Calculated properties

[HSE06@PBE] ordered Hf0.75Zr0.25S2 in I-42m: computed E_g^dir = 2.180 eV
[PBE0@PBE] Hg2SO4 in P2/c, -3% biaxial strain in the (001) plane, other dimensions held: computed E_g^dir = 4.804 eV